First-principles data

At the HSE06 level, an interstitial O atom next to an interstitial O atom (O<sub>i</sub>–O<sub>i</sub>) in β-silicon nitride (P6<sub>3</sub>/m) (remark: O_i–O_i can rearrange into a lower defect) shows a binding energy (positive if they attract) (Fermi level at the valence band's top) of 1.11 eV and a binding energy (positive if they attract) (between neutral defects) of 1.26 eV. At the HSE06 level, an interstitial Li atom next to C incorporated on the O sublattice (Li<sub>i</sub>–C<sub>O</sub>) in quartz (silica) (P3<sub>2</sub>21) (remark: the host may rearrange around Li_i(-1)) shows a binding energy (positive if they attract) (Fermi level at the conduction band's bottom) of 1.01 eV. According to HSE06, an interstitial F atom next to Zn incorporated on the Ga sublattice (F<sub>i</sub>–Zn<sub>Ga</sub>) in gallium nitride (remark: Zn_Ga–F_i can rearrange into a lower defect; F_i can rearrange into a lower defect) has a binding energy (positive if they attract) (Fermi level at mid-gap) of -0.37 eV, a binding energy (positive if they attract) (Fermi level at the conduction band's bottom) of -0.37 eV and a binding energy (positive if they attract) (between neutral defects) of 1.37 eV. At the HSE06 level, O on C's site next to a vacancy of Si in 4H-SiC (P63mc) (remark: v_Si can rearrange into a lower defect) shows a binding energy (positive if they attract) (Fermi level at the valence band's top) of 2.21 eV, a binding energy (positive if they attract) (Fermi level at mid-gap) of 4.06 eV and a binding energy (positive if they attract) (between neutral defects) of 5.64 eV. At the r2SCAN level, Si incorporated on the Al sublattice next to C incorporated on the O sublattice (Si<sub>Al</sub>–C<sub>O</sub>) in alpha-aluminum oxide (remark: C_O–Si_Al(+5) has rearranged away from the named sites; C_O–Si_Al(+5) may not be converged; the host may rearrange around C_O–Si_Al(+5); C_O(+4) may not be converged) shows a binding energy (positive if they attract) (C_O(+4) + Si_Al(+1) → C_O–Si_Al(+5)) of -1.12 eV. At the PBE0 level, N on O's site next to interstitial F in monoclinic ZrO2 (P21/c) (remark: N_O–F_i(+3) can rearrange into a lower defect; the host may rearrange around N_O–F_i(+3); N_O–F_i can rearrange into a lower defect; F_i can rearrange into a lower defect) shows a binding energy (positive if they attract) (N_O(+4) + F_i(-1) → N_O–F_i(+3)) of 2.26 eV. At the HSE06 level, Cu on Ga's site next to Ga on As's site in zinc-blende GaAs (F-43m) (remark: Cu_Ga–Ga_As can rearrange into a lower defect) shows a binding energy (positive if they attract) (Cu_Ga(-1) + Ga_As(+1) → Cu_Ga–Ga_As(0)) of 1.54 eV, a binding energy (positive if they attract) (Cu_Ga(-1) + Ga_As(0) → Cu_Ga–Ga_As(-1)) of 1.27 eV and a binding energy (positive if they attract) (Cu_Ga(-1) + Ga_As(-1) → Cu_Ga–Ga_As(-2)) of 1.09 eV. According to HSE06, a substitutional N atom next to a substitutional Ga atom (N<sub>Ge</sub>–Ga<sub>Ge</sub>) in germanium has a binding energy (positive if they attract) (Fermi level at the valence band's top) of 0.87 eV, a binding energy (positive if they attract) (Fermi level at mid-gap) of 0.80 eV, a binding energy (positive if they attract) (Fermi level at the conduction band's bottom) of 0.26 eV and a binding energy (positive if they attract) (between neutral defects) of 1.18 eV. According to r2SCAN, an interstitial N atom next to a substitutional Bi atom (N<sub>i</sub>–Bi<sub>Si</sub>) in silicon has a binding energy (positive if they attract) (Bi_Si(+1) + N_i(+1) → Bi_Si–N_i(+2)) of 0.21 eV, a binding energy (positive if they attract) (Bi_Si(+1) + N_i(0) → Bi_Si–N_i(+1)) of 0.53 eV and a binding energy (positive if they attract) (Bi_Si(+1) + N_i(-1) → Bi_Si–N_i(0)) of 0.96 eV. At the HSE06 level, a vacancy of Zn next to interstitial H in InGaZnO4 (P2/m) (an ordered alloy) (remark: the host may rearrange around v_Zn–H_i(+2); a lower state of v_Zn–H_i(+2) may be missing; the host may rearrange around v_Zn(+1); a lower state of v_Zn(+1) may be missing) shows a binding energy (positive if they attract) (Fermi level at the valence band's top) of 0.71 eV. According to HSE06, In on Ga's site next to Ti on Ga's site in beta-Ga2O3 (C2/m) has a binding energy (positive if they attract) (Fermi level at the host's own trapped hole's level) of 0.03 eV, a binding energy (positive if they attract) (Fermi level at mid-gap) of 0.03 eV, a binding energy (positive if they attract) (Fermi level at the conduction band's bottom) of 0.01 eV and a binding energy (positive if they attract) (between neutral defects) of 0.01 eV. According to HSE06, Zr incorporated on the Hf sublattice next to C incorporated on the O sublattice (Zr<sub>Hf</sub>–C<sub>O</sub>) in baddeleyite-type hafnia has a binding energy (positive if they attract) (C_O(+4) + Zr_Hf(0) → C_O–Zr_Hf(+4)) of 0.04 eV, a binding energy (positive if they attract) (C_O(+3) + Zr_Hf(0) → C_O–Zr_Hf(+3)) of 0.05 eV, a binding energy (positive if they attract) (C_O(+1) + Zr_Hf(0) → C_O–Zr_Hf(+1)) of 0.11 eV and a binding energy (positive if they attract) (C_O(-2) + Zr_Hf(0) → C_O–Zr_Hf(-2)) of 0.11 eV. According to HSE06, P on S's site next to Ti on Mo's site in 2H-MoS2 (P63/mmc) (remark: P_S–Ti_Mo(-3) may not be converged) has a binding energy (positive if they attract) (Fermi level at the conduction band's bottom) of -1.33 eV. At the PBE0 level, Mg incorporated on the Al sublattice next to F incorporated on the O sublattice (Mg<sub>Al</sub>–F<sub>O</sub>) in rhombohedral perovskite LAO shows a binding energy (positive if they attract) (F_O(+1) + Mg_Al(+1) → F_O–Mg_Al(+2)) of 0.21 eV, a binding energy (positive if they attract) (F_O(+1) + Mg_Al(0) → F_O–Mg_Al(+1)) of 0.33 eV and a binding energy (positive if they attract) (F_O(+1) + Mg_Al(-1) → F_O–Mg_Al(0)) of 0.41 eV. According to HSE06, C on N's site next to C on N's site in wurtzite AlN (P63mc) (remark: C_N–C_N(+3) may not be converged) has a binding energy (positive if they attract) (C_N(+1) + C_N(+1) + h⁺ → C_N–C_N(+3)) of 3.12 eV. At the HSE06 level, a vacancy on the Ge sublattice next to P incorporated on the Ge sublattice (V<sub>Ge</sub>–P<sub>Ge</sub>) in α-quartz germania (remark: the host may rearrange around P_Ge–v_Ge(+1); P_Ge–v_Ge can rearrange into a lower defect; v_Ge can rearrange into a lower defect) shows a binding energy (positive if they attract) (Fermi level at the host's own trapped hole's level) of 1.27 eV and a binding energy (positive if they attract) (Fermi level at mid-gap) of 1.27 eV.